| Crystal | Space group | Case | Functional | Surface energy γ [J/m²] |
|---|---|---|---|---|
| HgSnNP | P3m1 | (11-20) surface, 3.9 Å film | DFT (PBE) | 0.33 |